Computed values

According to r2SCAN+rVV10, F6 Sb1 Sc1 in P2$_1$ has a ρ$_{calc}$ of 3.87 g/cc and a cohesive energy of 4.92 eV per atom.

At the r²SCAN level, In2 Mn1 V1 in P4/mmm shows a maximum local magnetic moment of 4.09 μ_B, a volume magnetization μ$_{0M}$ of 0.00 T, a Fermi-level spin polarization magnitude of 0.00 % and an energetic preference for ferromagnetism over the lowest-lying alternative ordering of -172 meV per magnetic atom.